DFT results

Sc2Co3Si in P6_3/mmc, (10-12) surface
functional: r²SCAN
workfunction: 3.1 eV